Calculations on boron diffusion along the (001) Σ5 twist boundary in fcc Ir with r2SCAN (remark: this method missed its lab check) yield an energy of the substitutional B above the most stable state of B there of 0.83 eV and an energy of the interstitial B above the most stable state of B there of 0.00 eV.
Calculations on the reaction TiCpCl3* → Ti(cyclo[CCHCHCHCH])Cl3* + H* on Al-terminated Al3Ti(110) precovered with 5.0 C2H5 per nm² (1.4 nm² cell) with harmonic transition-state theory on RPBE//rev-vdW-DF2 (remark: the layer rearranges into a higher form than its reference, and a lower one may exist; may be too fast, as any rise to the separated fragments isn't counted) yield a log10 of the reaction probability per collision from the gas (300 °C, if the layer doesn't block it) of -41.7.
With harmonic transition-state theory on r²SCAN+rVV10//rev-vdW-DF2, we obtain for bond cleavage in NH3* to yield NH2* and H* on Mo(321) with an acetylacetonate adlayer of 1.8 ligands nm⁻² (1.67 nm² cell, acac: acetylacetonate) (remark: the same calculation in rev-vdW-DF2 missed its lab check on clean surfaces' barriers; the layer has a lower arrangement that the search missed) a log10 of the forward rate constant in s⁻¹ (200 °C) of 7.2, a log10 of the forward rate constant in s⁻¹ (300 °C) of 8.0, a log10 of the forward rate constant in s⁻¹ (400 °C) of 8.6 and a log10 of the backward rate constant in s⁻¹ (300 °C, per site at unit coverages) of -6.7.
Calculations on an O atom (neighbours Zn at 2.01 Å (which has 4 O), Zn at 2.03 Å (5 O), In at 2.05 Å (4 O), In at 2.25 Å (4 O); 2.44 Å from the defect) at an O vacancy (charge 0; the missing O was bonded to 4 In; nearest metals In at 1.7 Å, In at 1.8 Å, In at 2.5 Å, Zn at 2.9 Å and In at 2.9 Å) in amorphous In-Zn oxide (In:Zn = 1:2) with r²SCAN with a full core hole (remark: such values missed their lab check; a learned potential made the glass; includes a lasting rearrangement of the glass) yield a shift of the onset of the O K-edge absorption (relative to the same atom without the defect) of -0.37 eV and a shift of the centroid of the O K-edge absorption (relative to the same atom without the defect) of -0.06 eV.
With harmonic transition-state theory on rev-vdW-DF2, we obtain for the reaction Ru(Me-amd)2(CO)* → Ru(Me-amd)(CO)* + Me-amd* on Al/Ru-terminated RuAl(110) (Me-amd: N,N'-dimethylacetamidinate) (remark: this method missed its lab check on barriers) a log10 of the forward rate constant in s⁻¹ (200 °C) of 8.0, a log10 of the forward rate constant in s⁻¹ (300 °C) of 9.1, a log10 of the forward rate constant in s⁻¹ (400 °C) of 9.9 and a log10 of the backward rate constant in s⁻¹ (300 °C, per site at unit coverages) of 5.6.
With TASK, we obtain for interstitial H near the interface of Hf0.5Zr0.5O2/SiO2 on Si(001) (1.7 Å on the SiO2 side of interface 2, the first interface of SiO2 with Hf0.5Zr0.5O2, bonds to 1 O (q = +1), to 2 Hf (q = -1)) (remark: one site in one model; shallow levels aren't counted; its depth differs with its charge) a stable charge with the Fermi level at the VBM of Si of 1 e and a stable charge with the Fermi level at the CBM of Si of -1 e.
With DD-PBE0 on HSE06 geometries, we obtain for the point defect S_N in AlN (charge 0, spin 1/2, about Cs symmetry, nucleus: Al with 4 N at 1.86 to 1.90 Å, 4.99 Å from the atom with the most spin, mean of 2 alike) a net spin on the atom (in its Voronoi cell) of 0.011 electrons.
Calculations on the point defect Cu_La in A-type La2O3 (charge -1, spin 1/2, about Cs symmetry, nucleus: La with 7 O at 2.34 to 2.94 Å, 5.01 Å from the atom with the most spin) with DD-PBE0 on HSE06 geometries yield a net spin on the atom (in its Voronoi cell) of 0.003 electrons.
Calculations on a surface Ga atom (bonded to 3 As, and to O of the adsorbate; 0.6 Å below the adsorbate-free surface's top heavy atom) beside intact adsorbed H2O on bare In0.5Ga0.5As(110) (coverage 0.69 per nm²) with r²SCAN ΔSCF on r²SCAN+rVV10 geometries (remark: its lab check passed, but had no case like this; the alloy is an ordered stand-in) yield a core-level Ga 2p3/2 binding-energy shift (relative to the substrate's own line) of 0.17 eV, an initial-state part of the Ga 2p3/2 shift (relative to the substrate's own line) of -0.15 eV and a final-state (screening) part of the Ga 2p3/2 shift (relative to the substrate's own line) of 0.32 eV.
With LDA + Kubo-Greenwood on PBEsol geometries, we obtain for randomly located silicon vacancy defects (V_Si) in TiSi (No. 62) (defect site fraction 6.2/100 overall, 12% on Si sites, FM initial guess, static ions, mean over x, y and z) (remark: may be somewhat high, as the method gives the perfect crystal a resistivity too; the host has few or slow carriers, so it may be off severalfold; relaxed without spin) a residual resistivity of one spin channel alone (spin parallel to the starting moments) of 310 μΩ cm and a residual resistivity of one spin channel alone (spin antiparallel to the starting moments) of 310 μΩ cm.
With r²SCAN-D4/SMD//B3LYP-D4, we obtain for the aqueous GeH2(SiH3)-SiH3 + HF2⁻ reaction (Ge–Si cleavage, SiGe cluster model) (direct reaction in 1 M etchant without forming an adduct, 4 extra explicit solvent waters) (remark: this method missed its lab check; the change with temperature is unreliable; ωB97M-V's barriers for Ge and SiGe are far above those from measured etch rates) a log10 of the Eyring rate per bond in s⁻¹ (80 °C, 1 mol/L of etchant) of -11.0.
With DD-PBE0 on HSE06 geometries, we obtain for the Ga_Hf–V_O complex in HfZrO4 (No. 7) (polar orthorhombic phase, Hf and Zr in alternate (001) planes, charge 0, spin 1/2, on the O site with 2 Hf and 1 Zr at a mean 2.11 Å, about C1 symmetry, nucleus: Ga with 5 O at 1.99 to 2.27 Å, part of the defect and with the most spin) (remark: this charge is never the stable one) a quadrupole coupling eQVzz/h of ⁶⁹Ga of 13.6 MHz and a net spin on the atom (in its Voronoi cell) of 0.421 electrons.